First-principles data

InGaZnO4 in the amorphous phase, Ga atom (bonded to 4 O; 3.51 Å from the defect) at an O vacancy (charge +2; the missing O was bonded to 1 Ga and 2 Zn; nearest metals Zn at 2.6 Å, Zn at 2.8 Å, Zn at 2.9 Å, Ga at 2.9 Å and Ga at 3.5 Å); r²SCAN (remark: not checked against measurements; a learned potential made the glass; without the cell's charged background, about 0.2 eV higher per unit of positive charge; with the core hole its sign may differ); initial-state chemical shift of the Ga 1s binding energy from its mean in the defect-free film 0.35 eV; initial-state Ga 1s core-level shift (CLS) from the same atom's binding energy in the pristine structure 0.07 eV